DFT results

Compound & Case & Functional & Remark & Result \\
\hline
a free-standing (100) film of 8 cation layers cut from tetragonal (P42/nmc) ZrO2 & indexed on a 3.6 × 3.6 × 5.2 Å cell, with 1 × (O replaced by NH) on each face per 37 Å² cell & PBEsol on r²SCAN+rVV10 geometries & not checked against measurements; it may have no barrier to the lower form; rough, as the bare film leaves this phase; only metastable & surface functionalization energy per O replaced by NH (from the bare film, reactant NH3, byproduct H2O, negative if downhill) 1.534 eV \\
gas-phase EI fragmentation pathway ZrClBr2 + e⁻ → ZrClBr + Br⁺ + 2e⁻ & - & r²SCAN-D4//ωB97X-D3(BJ) & not checked against measurements & thermochemical threshold at 0 K 16.45 eV \\
α-cristobalite SiO2(101) with 4.9 single silanols per nm² & band of the O-C stretch of CH3 bonded to O (mixed with the skeletal bend at Si bonded to C and three O; 2 modes per cell) at the reacting site after the step O-H* + SiPh(OMe)3 → O-SiPh(OMe)2* + MeOH, 1.6 nm² cell & r²SCAN+rVV10 & such values missed their lab check in r2SCAN+rVV10; the product may have lower forms & lowest harmonic frequency in the band 1079 cm⁻¹; highest harmonic frequency in the band 1103 cm⁻¹; harmonic wavenumber ν̃ probed by a surface-normal electric field 1103 cm⁻¹; harmonic vibrational frequency (E ∥ surface) 1086 cm⁻¹ \\
HCN(a) → CN(a) + H(a) on the Si-terminated (112) face of the tetragonal polymorph of MoSi2 & - & harmonic transition-state theory on r²SCAN+rVV10//rev-vdW-DF2 & the same calculation in rev-vdW-DF2 missed its lab check on barriers & 300 °C reverse rate constant per site at unit coverages, log10(k/s⁻¹) 1.8; log10 of the reactive sticking probability at 300 °C 0.0 \\